First-principles data

lithium- and scandium-codoped wurtzite ZnO, with 8.33% and 8.33% of cation sites occupied, respectively, zero stress, one Zn$_{40}$Li$_{4}$Sc$_{4}$O$_{48}$ special quasirandom structure (SQS) by DFT-HSE06 (remark: not checked against measurements) -> k_t² 8.4 %
monoclinic (P21/c) HfO2 with Sn on 6.25% of the cation sites, clamped to the polar phase's (111) plane at 0% biaxial strain, in its own lowest orientation, one quasi-random Hf30Sn2O64 cell by DFT (LDA) (remark: not checked against measurements; the monoclinic phase is strongly distorted) -> tr(ε^S)/3 (static, relative) 22.6, low-frequency clamped dielectric constant normal to the film, long axis at about 55° and twofold axis at about 55° to the normal, normal within its acute angle 19.7, ε$_{∞}$ (mean) 4.95, minimum principal static dielectric constant (clamped, constant strain) 15.0, median principal value of the static relative permittivity tensor, constant strain 21.2, maximum principal static dielectric constant, strain-clamped 31.7
a-SiC:H with 42 at.% H (modeled as Si$_{40}$C$_{44}$H$_{60}$), reaction Si-C + H2 → Si-H + H-C of one molecule with one Si-C bond, for cleavage of one typical Si–C bond of length 1.88 Å, Si center bound to 4 C, departing C bound to 2 H and 2 Si, angles at C of 107°, 108° and 111° to the bond by r²SCAN+rVV10 (remark: the glass is a bond-switching model) -> zero-point correction ΔE$_{ZPE}$ for the intact molecule adjacent to the bond before reaction (vs. isolated molecule and pristine glass) 0.04 eV, zero-point energy correction to the reaction energy (relative to the free gas and the empty glass) 0.29 eV
an O vacancy near the interface of amorphous Al2O3 on amorphous InGaZn4O7, 1.3 Å into the amorphous Al2O3 from interface 2, total charge +1, reaction: H in the O vacancy → the vacancy + H on a nearby anion by HISS + transition-state theory with a kT/h prefactor (remark: one path at one site in one model; not checked against measurements) -> log10(k$_{forward}$ [s⁻¹]), ZPE included, at 125 °C -12.1, log10(k$_{forward}$ [s⁻¹]), ZPE included, at 400 °C -1.7
hydrogen-terminated silicon (100)-(2×1) with one hydrogen atom at each end of every dimer, band of the bend of CH bonded to two C and Hf (mixed with the rock of CH3 bonded to N; the 3rd highest in wavenumber of 6 such; 2 modes per cell) at the reacting site after the step Si-H* + HfCp(NMe2)3 → Si-Hf(C5H5)(NMe2)2* + HNMe2, 1.2 nm² surface cell by DFT-PBEsol (remark: not checked against measurements; the product may have lower forms; rough, from few k-points) -> in-plane IR intensity per cell (x + y) 12 km/mol
zincblende InP, substitutional Ga on the In site paired with an In monovacancy, in the lowest-lying minimum on its diffusion path by DFT-r2SCAN (remark: this method missed its lab check) -> algebraically smallest eigenvalue of P$_{ij}$, the elastic dipole tensor, in the -3 charge state with E$_{F}$ at the valence-band edge (positive if the crystal expands) -13.9 eV, intermediate principal value of the force dipole tensor (elastic dipole, positive for dilation of the crystal) in the -3 charge state, E$_{F}$ at the valence band top -13.5 eV, largest eigenvalue of the defect force-dipole tensor at charge -3, with the Fermi level at the valence band edge (positive when the defect expands the lattice) -12.4 eV
a-InHfZnO_x (In:Hf:Zn = 3:1:2) by DFT-r2SCAN (remark: a learned potential made the glass; not checked against measurements) -> fraction of O atoms with coordination number 2 0 %, fraction of O atoms with coordination number 3 28 %, fraction of O atoms with coordination number 4 69 %, fraction of O atoms with coordination number 5 2 %
bare monoclinic HfO2(-111), band of the symmetric C-H stretch of CH3 bonded to N (one mode per cell) at the reacting site after the step SiMe3(NMe2) → SiMe3* + NMe2*, 1.3 nm² cell by r²SCAN+rVV10 (remark: such values missed their lab check in r2SCAN+rVV10; the product may have lower forms) -> band position (harmonic approximation) 2942 cm-1, anharmonic wavenumber estimated from a Morse potential 2817 cm-1, harmonic wavenumber with deuterium substituted for hydrogen 2121 cm-1
clean Ru(0001), band of the antisymmetric C-H stretch of CH2 bonded to C and S (mixed with the antisymmetric C-H stretch of CH3 bonded to C; one mode per cell) at the reacting site after the step EtSH → SEt* + H* (EtSH dissociates at a bond to H), 1.0 nm² surface cell by rev-vdW-DF2 (remark: not checked against measurements; the product may have lower forms) -> IR intensity per cell with the field normal to the surface 0.0 km/mol
gaseous CrOF2⁺, doublet, cation of: difluorooxochromium by ωB97X-D3(BJ) -> harmonic frequency 1 of 6 (lowest to highest) 181 cm-1, harmonic frequency 2 of 6 (lowest to highest) 270 cm-1, harmonic frequency 3 of 6 (lowest to highest) 304 cm-1, harmonic frequency 4 of 6 (lowest to highest) 837 cm-1, harmonic frequency 5 of 6 (lowest to highest) 900 cm-1, harmonic frequency 6 of 6 (lowest to highest) 1212 cm-1
gas-phase reaction BH(NMe2)2 → B(NMe2)2 + H by a collision-limit estimate on CCSD(T)//PBE0-D3(BJ) (remark: not checked against measurements) -> log10 of the upper limit to the high-pressure-limit rate constant (s⁻¹) at 200 °C -31.8, log10 of the upper limit to the high-pressure-limit rate constant (s⁻¹) at 300 °C -23.3, log10 of the upper limit to the high-pressure-limit rate constant (s⁻¹) at 400 °C -17.3
boron-doped GaN, hexagonal BN-like polymorph with planarity enforced, 8.33% cation-site doping, on a wurtzite-phase (0001) template at +2% epitaxial strain, single quasirandom Ga$_{44}$B$_{4}$N$_{48}$ supercell by DFT (LDA) (remark: not checked against measurements) -> energy relative to the wurtzite film 425.3 meV per formula unit
wz-AlN with a cation-site In concentration of 8.33%, (0001) film, equibiaxial strain -2%, one SQS realization, cell contents Al$_{44}$In$_{4}$N$_{48}$ by DFT (LDA) (remark: not checked against measurements) -> open-circuit LA velocity along c, v$_{L}$^D 10.57 km/s
vapor-phase MoCl(CO)$_{2}$ splitting into neutral MoCl(CO) and CO fragments by r²SCAN-D4//ωB97X-D3(BJ) (remark: not checked against measurements; a ground state's spin is unsure) -> BDE at 0 K 1.53 eV
a-In–Ga–Zn–O with cation ratio In:Ga:Zn = 1:1:4, Zn atom (bonded to 4 O; 3.52 Å from the defect) at an O vacancy holding one H (charge +1; as H on metal; the missing O was bonded to 4 Zn; nearest metals Zn at 2.1 Å, Zn at 2.3 Å, Zn at 2.4 Å, Zn at 2.6 Å and Zn at 3.3 Å) by HSE06 on r²SCAN geometries (remark: such values missed their lab check; a learned potential made the glass; includes a lasting rearrangement of the glass) -> ⁶⁷Zn quadrupole coupling constant (C_Q) 26.8 MHz
amorphous HfO2 and amorphous SiO2 between TiN(001) electrodes with 1.7 more O per nm², added C atom (bonded to 1 Ti at 1.87 Å and 2 Hf at 2.00 to 2.08 Å; 2.1 Å into the amorphous HfO2 from the electrode's outer plane) at C on O's site (2.1 Å into the amorphous HfO2 from the electrode's outer plane) in a stack by r²SCAN ΔSCF (remark: atoms' shifts narrowly missed their lab check; one small model of the interface; includes a wider rearrangement of the stack; the oxide's binding energies are probably too high) -> C 1s core-electron binding energy (CEBE) from the Fermi level, with one-line calibration to experiment 280.63 eV
gaseous AuCl(C2H4) by PBE0-D3(BJ) -> distance from the central Au to the ligand Cl atom 2.237 Å, distance from the central Au to the ligand C atom 2.140 Å, q(Au) of the central atom, IAO 0.59 e, q(Au) of the central atom from Bader analysis 0.34 e
Ga–N bond cleavage in Ga(OH)$_{2}$(H$_{2}$O)-NHGa(OH)$_{2}$(H$_{2}$O) (a cluster model of GaN) by HF$_{2}$⁻ in aqueous solution, with 3 extra explicit water molecules and 1 M etchant, route where the new group first attaches to the metal by ωB97M-V/C-PCM//B3LYP-D4 (remark: this method missed its lab check; includes the metal's uptake of water; the metal may hold too few waters; forms with a further bridge, which can be much lower, were left out) -> ΔG$_{PC}$ relative to isolated reactants (T = 25 °C) -50.0 kJ mol⁻¹
a-InGaZnO$_{4}$ obtained at a quenching rate of 270 K ps⁻¹, In atom (bonded to 5 O; 3.58 Å from the defect) at an O vacancy holding one H (charge -1; as H on metal; the missing O was bonded to 2 In and 1 Ga; nearest metals In at 1.8 Å, Ga at 2.1 Å, In at 2.4 Å, In at 3.5 Å and Ga at 3.5 Å) by HSE06 on r²SCAN geometries (remark: such values missed their lab check, which had only other elements; a learned potential made the glass; it may ionize in a larger cell; metals trap two of the electrons, and in HSE06 such forms are almost never as stable as charge +1) -> indium-115 quadrupolar coupling C_Q 222 MHz
amorphous SiO$_{2}$ with a surface Si-CH$_{3}$ density of 4.1 nm⁻², etch step (*O)3Si(CH3) + H2O(g) → (*O)2Si(CH3)(OH) + *OH (H2O breaking the Si-O back bond), Si center with bond distances of 1.62, 1.64 and 1.67 Å to O and 1.85 Å to C before reaction, 1.62 Å bond cleaved, 1.45 nm² simulation cell by HSE06-D3(BJ)//r²SCAN+rVV10 with a ωB97M-V cluster correction (remark: not checked against measurements; one patch of a glass that a learned potential made; one site of one small amorphous model) -> energy of adsorption before reaction (negative = favourable) -0.34 eV
amorphous SiO$_{2}$ capped with amorphous Al$_{2}$O$_{3}$, Si atom (bonded to 4 O at 1.58 to 1.81 Å; 2.8 Å from the defect's centre; 0.4 Å into the amorphous SiO2 from the interface) at an O vacancy (charge +2; 1.7 Å into the amorphous SiO2 from the interface) in a stack by r²SCAN ΔSCF on HSE06 geometries (remark: atoms' shifts narrowly missed their lab check; one small model of the interface; atoms move off their sites; not converged with the cell's size; the frozen core made Si's shifts 12% too large in test molecules) -> Si 2p binding energy shift relative to the average inside the defect-free amorphous SiO$_{2}$ 1.06 eV
hfac ligand loss on Rh(211) (RhO(hfac)* → RhO* + hfac*), hfac: hexafluoroacetylacetonate by r²SCAN+rVV10//rev-vdW-DF2 (remark: the same calculation in rev-vdW-DF2 missed its lab check; the barrier may be too low, as DFT didn't follow the whole path; the saddle is mainly another motion than the bond's breaking; the slab's lower magnetic state isn't used) -> intrinsic activation energy of the surface step, from the adsorbed reactant 0.70 eV
one Ga atom on free-standing monolayer 1T-PtS2 with one S vacancy in the upper face, at the transition state for passing through by r²SCAN+rVV10 -> height relative to the layer mid-plane (negative below) 0.25 Å, Q$_{B}$(Ga) 1.02 e, local magnetic moment on the Ga atom from Hirshfeld partitioning 0.03 Bohr magnetons, total spin moment of the cell 1 Bohr magnetons, shortest Ga-Pt distance 2.33 Å, deformation energy, E$_{def}$, of the 2D sheet 3.76 eV
Mg-doped polar orthorhombic HfO$_{2}$ (Pca2₁) with Mg on 9.38% of cation sites and charge-compensating vacancies on 4.69% of O sites, zero stress, one Hf$_{29}$Mg$_{3}$O$_{61}$ special quasirandom structure (SQS) by DFT-PBEsol -> tr(ε^S)/3 (static, relative) 23.5, static dielectric tensor component ε$_{11}$ at fixed strain, with 1 along the long axis a 20.0, b-axis static k value at fixed strain 24.1, clamped static relative permittivity along the polar axis c 26.4
bixbyite In2O3 (space group Ia-3), Hf on In's site next to interstitial O, charge +1, on the In site with 6 O at 2.13 to 2.23 Å, atom: O with 1 O at 1.48 Å, 1 Hf at 2.12 Å and 2 In at 2.18 to 2.30 Å, bonded to the defect's own O by PBEsol ΔSCF on r²SCAN geometries (remark: such values missed their lab check) -> O 1s XPS chemical shift relative to the defect-free host 2.84 eV
Ru2Si (space group Pnma), Si vacancy by DFT-r2SCAN -> ΔV$_{rel}$, 96-site supercell -5.5 Å3
Al$_{5}$Mo (space group R-3c), Al monovacancy, Wyckoff mult. 12, site symm. 3. by DFT-r2SCAN -> ΔV$_{rel}$, 192-site supercell -3.6 Å3
gas-phase reaction Zn(NH$_{2}$)⁺ → Zn + NH$_{2}$⁺ by ωB97M-V//ωB97X-D3(BJ) (remark: not checked against measurements) -> dissociation energy D_0 4.15 eV
the reaction MoF5(g) + 13/4 SiH3N(CH3)2(g) → MoSi2(s) + 5/4 SiF4(g) + 13/4 CH3NCH2(g) + 13/2 H2(g) by CCSD(T) with measured sublimation enthalpies and rev-vdW-DF2's formation energy of the solid -> 298 K reaction enthalpy -5.51 eV
splitting of surface-bound CH$_{3}$N into surface-bound CH$_{2}$N and one hydrogen adatom on the silicon/titanium-terminated (131) face of C54 TiSi$_{2}$ (a-axis shortest, c-axis longest) by harmonic transition-state theory on rev-vdW-DF2 (remark: this method missed its lab check on barriers) -> log₁₀ of the forward rate constant k$_{f}$ (s⁻¹) at 200 °C 5.6, log₁₀ of the forward rate constant k$_{f}$ (s⁻¹) at 300 °C 6.8, log₁₀ of the forward rate constant k$_{f}$ (s⁻¹) at 400 °C 7.7, log10(k$_{rev}$/s⁻¹) at 300 °C, per site at unit coverages 9.3
gas-phase reaction InCl2(NiPr2) → InCl2(NHiPr) + propene by CCSD(T)//PBE0-D3(BJ) (remark: not checked against measurements) -> enthalpy of reaction at 298 K 70.6 kJ mol⁻¹
an isolated pair of neutral C and Ti atoms, lowest electronic state found, relative to the separate atoms by scalar-relativistic CCSD(T) (remark: not checked against measurements) -> potential energy of interaction with the atoms 0.35 Å apart 844.1 eV, potential energy of interaction with the atoms 0.4 Å apart 608.8 eV, potential energy of interaction with the atoms 0.45 Å apart 453.3 eV, potential energy of interaction with the atoms 0.5 Å apart 342.9 eV, potential energy of interaction with the atoms 0.6 Å apart 194.2 eV, potential energy of interaction with the atoms 0.7 Å apart 107.4 eV